Ni<sub>2</sub>Cu<sub>2</sub>Zn<sub>3</sub>Ge [Pn-3m], (110) surface / r2SCAN (remark: on the NiCuZnGe side of (110), next to Ni) / barrier to splitting gaseous H2 in r2SCAN: 0.18 eV